First-principles data

Formula; Symmetry; Case; Functional; Remark; Result
SnCl3Br; Pmn21; at 2 GPa; rev-vdW-DF2; -; calculated band gap E_g 2.16 eV
MgZn3S2Se2; Pmm2; on the lattice of CdZn3S2Se2; HLE17; -; calculated band gap E_g 2.64 eV
VCu3; P63/mmc; -; r²SCAN; not the ground state; formation energy 0.16 eV per atom
C3H9ClGe; P21/m; external pressure of 4 GPa; rVV10; -; V/N 8.6 Å3/atom